α-Al2O3 (space group R-3c, #167), complex formed by a C-for-Al substitution and a La-for-Al substitution (C_{Al}–La_{Al}), q = -1, point group C1 by HSE06 at r2SCAN's lattice → average distance between the defect C atom and 2 neighboring O atoms 1.340 angstrom
cubic In2O3, complex formed by a C-for-O substitution and a Ga-for-In substitution (C_{O}–Ga_{In}), q = +4, point group C1 by PBEsol at r2SCAN's lattice (remark: the defect has a further local mode, which wasn't calculated) → average distance between the defect C atom and 2 neighboring O atoms 1.272 angstrom